First-principles data

- TaNbPd [P4/nmm], (100) surface, 8.2 Å film: SCAN+rVV10 (remark: doubtful: it includes the strain energy of another functional's geometry) γ_surf 2.88 J m-2
- AsCuZn [F-43m], (110) face, 10.1 Å film: PET-OMAD-S (machine-learned potential) γ_surf 0.88 J m-2
- Ba2PdSe [R-3m], (11-20) face, 9.1 Å film: mBEEF (remark: doubtful: it includes the strain energy of another functional's geometry) γ_surf 0.53 J m-2
- Ni2AuSn4 [R-3m], (11-20) surface, 10.5 Å film: HSEsol (remark: doubtful: it includes the strain energy of another functional's geometry) γ_surf 1.04 J m-2
- CoV8 [I4/mmm], (110) face, 18.5 Å film: PBEsol γ_surf 2.99 J m-2
- CdSb2 [P-3m1], (0001) face, 16.4 Å film: PBEsol γ_surf 0.85 J m-2
- WAlN2 [P3m1], (11-20) surface, 7.5 Å film: optB86b-vdW (remark: doubtful: it includes the strain energy of another functional's geometry) γ_surf 1.99 J m-2
- WTiO4 [P21], (001) surface, 15.2 Å film: r2SCAN-L (remark: doubtful: it includes the strain energy of another functional's geometry) γ_surf 1.65 J m-2
- Sc4Pd2Al [R-3m], (0001) surface, 22.0 Å film: WC (remark: doubtful: it includes the strain energy of another functional's geometry) γ_surf 1.01 J m-2
- HgS4SeZn4 [Imm2], (100) face, 7.8 Å film: PET-OMat-S (machine-learned potential) γ_surf 0.31 J m-2
- wurtzite CdTe [P63mc], (10-10) surface, 7.9 Å film: PBEsol γ_surf 0.24 J m-2
- magnesium monoxide [P6_3mc], (11-20) face, 6.5 Å film: SevenNet-l3i5 (machine-learned potential) γ_surf 1.28 J m-2 [experiment: MgO (Fm-3m): mean surface energy 1 J/m² (298 K)]
- CsScMnBr6 [P312], (11-20) surface, 3.4 Å film: r2SCAN+rVV10 (remark: doubtful: it includes the strain energy of another functional's geometry) γ_surf 0.19 J m-2
- Pt2Te [P6_3/mmc], (0001) face, 17.4 Å film: PBEsol γ_surf 2.09 J m-2
- C5Ta2VW2 [I4/mmm], (110) face, 4.4 Å film: PBEsol γ_surf 1.66 J m-2
- Pd3Te4 [R-3m], (10-11) face, 10.5 Å film: PET-OMAD-S (machine-learned potential) γ_surf 0.65 J m-2